{"formula": "Ba2SrSn2O7", "sg": "I4/mmm", "xc": "BLYP+D3", "remark": "doubtful", "hole effective mass mh* harmonically averaged over directions [m_e]": 1.786}
{"formula": "Zr₃Au", "sg": "P4/mmm", "xc": "r²SCAN", "a-axis length [Å]": 3.244, "cell length c [Å]": 8.199, "density [g cm⁻³]": 9.059, "average nearest-neighbour interatomic distance [Å]": 3.031}
{"formula": "HfCuSn", "sg": "Pnma", "xc": "r²SCAN", "density of states N(E) averaged over approximately EF ± 0.4 eV [states/eV per atom]": 0.373}
{"formula": "ZrAu₅Ag₂", "sg": "I4/mmm", "xc": "r²SCAN", "spectral reflectance at 589 nm [%]": 57.62, "imaginary part of the refractive index at 193 nm": 1.697}
{"formula": "Li₂SiSeO₆", "sg": "R3", "xc": "HSE06", "elastic constant C13 [GPa]": 9.18, "elastic constant C33 [GPa]": 120.4, "elastic constant C44 [GPa]": 16.97, "Poisson's ratio (Voigt–Reuss–Hill average)": 0.275}
{"formula": "SrHg₂Ga₂", "sg": "P4/nmm", "xc": "r²SCAN", "atomic volume [Å^3/atom]": 23.8}
{"formula": "LaPd5Al4", "sg": "P4/mmm", "xc": "PBEsol", "bulk elastic modulus [GPa]": 142}
{"formula": "MnFe₃Co₂Pd₄", "sg": "Pmm2", "xc": "HSE03", "calculated band gap [eV]": 0.00}